Computed values

Formula & Case & Method & Remark & ΔE‡ relative to the adsorbed reactants [eV] & Barrier height measured from the separated reactants [eV] & Reverse barrier height measured from the adsorbed product state [eV] \\
\hline
hydroxylated α-cristobalite SiO2(101) (single silanols, 4.9 OH/nm²) & reaction O-H* + AlBr3 → O-AlBr2* + HBr (first ligand exchange), periodic cell with a 1.63 nm² cross section & r²SCAN+rVV10 & this method missed its lab check on barriers; a lower path may exist & 0.63 & -1.07 & 0.58 \\